| Crystal | Case | Method | Remark | Total magnetic moment in charge state +6 [Bohr magnetons] |
|---|---|---|---|---|
| monoclinic hafnium(IV) oxide | Ca_Hf-S_O complex | HSE06 | the host may rearrange around Ca_Hf–S_O(+6); Ca_Hf–S_O(+6) may not be converged | 0 |